We ran r2SCAN+U on MnVO3 (space group Cc) and found that its cell volume per atom is 10.4 Å^3/atom.
We ran DFT-PBE on Cr3HC2O2 (space group P-6m2) and found that its G is 109 GPa and its Young's modulus E is 282 GPa.
When NaZnP (space group P4/nmm) is calculated with r2SCANh, the cell volume per atom is 18.6 Å^3/atom.
When ScPd2Sb (space group Fm-3m) is calculated with r2SCAN+rVV10, the cell volume per atom is 17.5 Å^3/atom.